r2SCAN+U run on BaCo2O5Ru in P1 finished: magnetic moment per atom = 0.06 μB per atom
DFT-r2SCAN run on akimotoite (MgO3Si) in R-3 finished: magnetic moment per atom = 0.00 μB per atom
r2SCAN with spin-orbit coupling in second variation run on Co2B in P6222 finished: r2SCAN m_orb at the site with the largest local moment = 0.048 μ_B
DFT-r2SCAN run on CsF2Hg in P4/nmm finished: magnetic moment per atom = 0.00 μB per atom
DFT-r2SCAN run on Co3Ga3In4 in Im-3m finished: bulk modulus = 88 GPa
r2SCAN+rVV10 run on Au2ISb in P-3 finished: magnetic moment per atom = 0.00 μB per atom
DFT-r2SCAN run on GaO4Ru in I41md finished: bulk modulus = 228 GPa
optB86b-vdW run on As2SSeTe in Cc finished: volume per atom = 28.8 Å³/atom
r2SCAN+rVV10 run on PtRh2Se5 in P-1 finished: volume per atom = 19.2 Å³/atom
DFT-r2SCAN run on Al11CrTi20 in P4/mmm finished: largest site-resolved magnetic moment = 3.26 μ_B, saturation magnetization = 0.00 T, abs((N_↑ − N_↓)/(N_↑ + N_↓)) at E_F = 0.00 %, energy by which FM order is favored over the best competing order = -83.7 meV per magnetic atom
DFT-r2SCAN run on CMnMo in P4/mmm finished: largest site-resolved magnetic moment = 3.05 μ_B, saturation magnetization = 0.00 T, abs((N_↑ − N_↓)/(N_↑ + N_↓)) at E_F = 0.00 %, energy by which FM order is favored over the best competing order = -47 meV per magnetic atom
r2SCAN+rVV10 run on Au3LaNi2Sb4 in Amm2 finished: volume per atom = 21.7 Å³/atom